Simulation summary

Crystal; Space group; Case; Functional; Result
Ga3TlCs2F12; R-3m; -; r2SCAN meta-GGA; "avg. Bader charge (Cs) 0.95 e; avg. Bader charge (Tl) 0.90 e; avg. Bader charge (Ga) 2.20 e; avg. Bader charge (F) -0.78 e"
Na2SmBiSe4; P2/m; -; r²SCAN+rVV10; "5d-projected electron count per Sm site in the occupied bands 1.8; 6s-projected electron count per Bi site in the occupied bands 2.0; occupied Bi 6s band center relative to the valence band maximum -9.88 eV; 6p-projected electron count per Bi site in the occupied bands 2.2; 4p-projected electron count per Se site in the occupied bands 4.8; occupied Se 4p band center relative to the valence band maximum -1.73 eV"
Y6Fe2Sb; Immm; -; r2SCAN meta-GGA; electronic density of states N(EF) with SO coupling 0.61 per eV per atom
Rh2LaSrN2; P-4m2; -; r2SCAN meta-GGA; "ε2^inter(0.5 eV) 23; ε2^inter(0.75 eV) 16; ε2^inter(1 eV) 12; ε2^inter(1.25 eV) 9.0; ε2^inter(1.5 eV) 8.0; ε2^inter(2 eV) 8.2"
IrNb3S8; C2/c; -; r²SCAN+rVV10; atomic volume 19.3 Å^3/atom
Zn2AuBa4; Cmcm; -; r2SCAN meta-GGA; electronic density of states N(EF) with SO coupling 0.88 per eV per atom
SnMnCu2Te2Se2; C2; 119Sn Mössbauer resonance; r²SCAN+rVV10; "tin isomer shift referenced to SnO2 or CaSnO3 2.03 mm/s; Sn quadrupole splitting 0.25 mm/s; main component Vzz of the EFG tensor at Sn -2.76 ×10²¹ V/m²; electric field gradient asymmetry η at the tin nucleus 0.70"
TiSrH5; Pnma; -; r2SCAN meta-GGA; calculated Eg (direct) 0.72 eV
CuCaBaGeSi2; Fmmm; -; r2SCAN meta-GGA; "absolute value of eQV_zz/h at the calcium nucleus 0.574 MHz; Ca NQR frequency ν_NQR (highest line) 0.122 MHz; main component Vzz of the EFG tensor at Cu 5.22 ×10²¹ V/m²; electric field gradient asymmetry η at the copper nucleus 0.58; absolute value of eQV_zz/h at the copper nucleus 27.8 MHz; Cu NQR frequency ν_NQR (highest line) 14.6 MHz"
Cr2ZnBaO8; R-3; -; r2SCAN meta-GGA; energy separation between the two highest valence bands 0.01 eV
C7H4N2O2Se; P21; -; r²SCAN+rVV10; "11 component of the elastic stiffness tensor in Voigt notation 15.9 GPa; 12 component of the elastic stiffness tensor in Voigt notation 13.6 GPa; 13 component of the elastic stiffness tensor in Voigt notation 10.6 GPa; 22 component of the elastic stiffness tensor in Voigt notation 30.2 GPa; 23 component of the elastic stiffness tensor in Voigt notation 8.5 GPa; 33 component of the elastic stiffness tensor in Voigt notation 32.3 GPa"
Hf2CAs; P63/mmc; -; r2SCAN meta-GGA; resistivity–mean free path product along the worst axis 39.8 ×10⁻¹⁶ Ω m²